* a-InGaZnO<sub>4</sub> at a low density of 5.53 g/cm³, O atom (bonded to 1 In, 1 Ga and 1 Zn; 3.06 Å from the defect) at an O vacancy (charge +2; the missing O was bonded to 1 In, 1 Ga and 1 Zn; nearest metals Ga at 1.8 Å, Zn at 1.8 Å, In at 2.2 Å, Zn at 2.8 Å and Zn at 3.3 Å): r2SCAN (remark: such values missed their lab check; a learned potential made the glass) C_Q(¹⁷O) 4.36 MHz, quadrupolar asymmetry parameter η<sub>Q</sub> 0.47